Computed values

CaCdVO3Te (P21) by r2SCAN => calculated density 4.89 g/cm^3, decomposition energy ΔE_d (compound minus competing phases) 151 meV per atom, cohesive energy 4.83 eV per atom, density of states at the Fermi level 0.03 per eV per atom